Simulation summary

Task: estimate the DFT-r2SCAN result for Gd2Pt2Pb (P4/mbm).
Answer: bulk modulus 100 GPa

Q: What does DFT-r2SCAN give for GdBe2Si2 (I4/mmm)?
A: The bulk modulus is 100 GPa.

Q: What does DFT-r2SCAN give for NiSiP4 (P21/c)?
A: The bulk modulus is 134 GPa.

Q: What does DFT-r2SCAN give for La4Pt2CdAs3 (P3m1)?
A: The bulk modulus is 77 GPa.

Q: What does DFT-r2SCAN give for KSrGa2Sn2 (P6_3/mmc)?
A: The bulk modulus is 32 GPa.

Task: estimate the DFT-r2SCAN result for Ba2TaO3(BO3) (Cc).
Answer: bulk modulus 99 GPa

Task: estimate the r²SCAN+rVV10 result for CsZnBi (P6_3/mmc).
Answer: bulk modulus 24 GPa

Q: What does DFT-r2SCAN give for perovskite KMgF3?
A: The bulk modulus is 78 GPa.
Measurements on it find a bulk modulus of 75.6 GPa (cubic perovskite, 298 K, adiabatic, from single-crystal elastic constants, ultrasonic pulse).

Q: What does r²SCAN+rVV10 give for Tl2SrTa2O7 (C2/m)?
A: The bulk modulus is 92 GPa.

Q: What does DFT-PBE give for Ni3Ru2Os2O12 (C2/m)?
A: The bulk modulus is 242 GPa.

Task: estimate the DFT-r2SCAN result for Zr6NiSb2 (P-62m).
Answer: bulk modulus 121 GPa

Task: estimate the DFT-r2SCAN result for HfCuGa (P6_3/mmc).
Answer: bulk modulus 141 GPa

Task: estimate the DFT-r2SCAN result for WC-type MoC.
Answer: bulk modulus 364 GPa

Task: estimate the DFT-r2SCAN result for Li3AuS2 (Ibam).
Answer: bulk modulus 42 GPa

Q: What does DFT-r2SCAN give for Ta4V2N3 (C2/m)?
A: The bulk modulus is 271 GPa.

Task: estimate the DFT-PBE result for Si7B (I-42m).
Answer: bulk modulus 97 GPa